Computed values

Crystal & Space group & System & Functional & Remark & Result \\
\hline
initially unpassivated NbN(100) with hydrogen adsorbed to an areal density of 2.6 atoms/nm² & - & simulation cell with a 0.78 nm² cross-section parallel to the surface & rev-vdW-DF2//r²SCAN+rVV10 & - & work function 4.55 eV; change in work function from the unmodified surface 0.99 eV \\
initially bare CoSi2(111), ending in a Si-Co-Si trilayer, after adsorbing 8.2 O per nm² & - & 1.10 nm² cell & RPBE//r²SCAN+rVV10 & a rebuilt layer, which a real surface needn't reach & work function 5.18 eV; change in work function from the unmodified surface 0.13 eV \\
Br/Rh(100) with 10.5 Br atoms nm⁻² adsorbed on the originally clean surface & - & simulation cell with a 1.15 nm² cross-section parallel to the surface & r²SCAN+rVV10 & a rebuilt layer, which a real surface needn't reach; its electronic state is in doubt; r2SCAN+rVV10's magnetism here may be an artefact; this method missed its lab check on level shifts & work function 6.31 eV; change in work function from the unmodified surface 1.11 eV \\
Ta2Si & I4/mcm & free-standing 0.73 nm thick (110) film, 7 atomic layers, both faces Ta-terminated and cut 0.75 Å above the next Si layer & PBEsol on rescaled r²SCAN geometries & this method missed its lab check on elements' work functions & work function 4.10 eV \\
CuAl₂ & #140 & free-standing 1.12 nm thick (101) film, 18 atomic layers thick, terminated on each side by Al 0.34 Å above the next Cu plane before relaxation, ordered top-side N adsorption at 4.3×10¹⁴ atoms/cm² & DFT (r2SCAN) & this method missed its lab check on elements' work functions; partly reconstructed from the ideal cut & work function (mean of the top and bottom faces) 4.46 eV \\
AuAl₂ & #225 & free-standing 0.77 nm diameter [110] nanowire, wire stoichiometry Al₇Au₄, 11 atoms in the 1D unit cell & DFT (r2SCAN) & this method missed its lab check on elements' work functions & work function 4.28 eV \\
Re & #194 & free-standing 0.48 nm diameter [10-10] nanowire, periodic cell containing 6 atoms & PBEsol on rescaled r²SCAN geometries & this method missed its lab check on elements' work functions & work function 4.29 eV \\
Al₃Zr & #139 & free-standing 1.15 nm diameter [100] nanowire, Strukturbericht D0₂₃, 24 atoms per translational repeat, stoichiometry Al₁₈Zr₆ & DFT (r2SCAN) & this method missed its lab check on elements' work functions; magnetic here, unlike the bulk, perhaps spuriously & work function 3.99 eV \\
initially bare ZrN(100) after substitution of 7.2 N per nm², each by 3 F & - & simulation cell with a 0.84 nm² cross-section parallel to the surface & r²SCAN+rVV10 & a rebuilt layer, which a real surface needn't reach & work function 5.05 eV; change in work function from the unmodified surface 2.76 eV \\
adlayer of NiCp on Al-terminated NiAl(100) & - & 1.49 nm² of surface per periodic cell & rev-vdW-DF2 & - & work function (4.7 per nm²) 3.98 eV; mean Bader charge per adsorbate (4.7 per nm²) -1.38 e \\
W₂N & #141 & free-standing 0.57 nm diameter [100] nanowire, wire stoichiometry W₆N₃, 9 atoms in the 1D unit cell & RPBE on rescaled r²SCAN geometries & this method missed its lab check on elements' work functions; partly reconstructed from the ideal cut & work function 3.97 eV \\
clean (100) surface of cubic TaN after uptake of 15.6 H atoms/nm² & - & simulation cell with a 0.77 nm² cross-section parallel to the surface & r²SCAN+rVV10 & a rebuilt layer, which a real surface needn't reach; r2SCAN+rVV10's magnetism here may be an artefact; the slab may be too thin; the starting surface has a lower form & work function 4.80 eV; change in work function from the unmodified surface 1.67 eV \\
Pt₂Si & #139 & free-standing 1.22 nm thick (112) film, thickness of 6 atomic planes & PBEsol on rescaled r²SCAN geometries & this method missed its lab check on elements' work functions & work function 5.33 eV \\
PtAl & #198 & free-standing 0.73 nm thick (100) film, 6 atomic layers, both surfaces ending in Al/Pt, truncated 0.92 Å above the next Al/Pt layer, ordered top-side O adsorbate layer, 4.2 × 10¹⁴ atoms/cm² & RPBE on rescaled r²SCAN geometries & this method missed its lab check on elements' work functions & work function (mean of the top and bottom faces) 4.77 eV \\
Br/Mo(100) with 15.2 Br atoms nm⁻² adsorbed on the originally clean surface & - & simulation cell with a 0.79 nm² cross-section parallel to the surface & RPBE//r²SCAN+rVV10 & a rebuilt layer, which a real surface needn't reach; its electronic state is in doubt; r2SCAN+rVV10 missed its lab check on level shifts; r2SCAN+rVV10's magnetism here may be an artefact & work function 5.52 eV; change in work function from the unmodified surface 1.61 eV \\
S/W(110) with 3.5 S atoms nm⁻² adsorbed on the originally clean surface & - & simulation cell with a 0.85 nm² cross-section parallel to the surface & rev-vdW-DF2//r²SCAN+rVV10 & r2SCAN+rVV10 missed its lab check on level shifts & work function 4.92 eV; change in work function from the unmodified surface -0.08 eV \\
Au & #225 & free-standing 2.05 nm diameter [110] nanowire, periodic cell containing 55 atoms & DFT (r2SCAN) & this method missed its lab check on elements' work functions & work function 5.08 eV \\
layer of adsorbed NO on the Al/Cu-terminated (001) facet of η2-CuAl (lattice axes ordered b < c < a) & - & 1.23 nm² of surface per periodic cell & rev-vdW-DF2 & - & work function (0.8 per nm²) 4.32 eV; mean Bader charge per adsorbate (0.8 per nm²) -2.18 e \\
PtSi & #62 & free-standing 1.79 nm thick (001) film, atomic layers: 24, termination: Si on Pt (both surfaces), as-cut outer layer spacing: 0.66 Å & RPBE on rescaled r²SCAN geometries & this method missed its lab check on elements' work functions & work function 4.69 eV \\
HfSi2 & Cmcm & free-standing 0.92 nm diameter [100] nanowire, 15 atoms per repeat, as Hf5Si10 & DFT (r2SCAN) & this method missed its lab check on elements' work functions; partly reconstructed from the ideal cut; magnetic here, unlike the bulk, perhaps spuriously & work function 3.94 eV \\
adlayer of RuCp on Ru(10-15) & - & 1.69 nm² of surface per periodic cell & rev-vdW-DF2 & a lone adsorbate has a lower form & work function (0.6 per nm²) 4.44 eV; mean Bader charge per adsorbate (0.6 per nm²) 0.10 e \\
Ni & #225 & free-standing 1.4 nm thick (111) film, thickness of 7 atomic planes & RPBE on rescaled PBEsol geometries & this method missed its lab check on elements' work functions & work function 4.82 eV \\
ScAl & Pm-3m & free-standing 0.64 nm diameter [110] nanowire, 8 atoms per repeat, as Al4Sc4 & RPBE on rescaled r²SCAN geometries & this method missed its lab check on elements' work functions & work function 3.13 eV \\
Al₂Sc & #227 & free-standing 1.96 nm thick (111) film, atomic layers: 17, termination: Al on Sc (both surfaces), as-cut outer layer spacing: 1.64 Å & DFT (r2SCAN) & this method missed its lab check on elements' work functions & work function 4.36 eV \\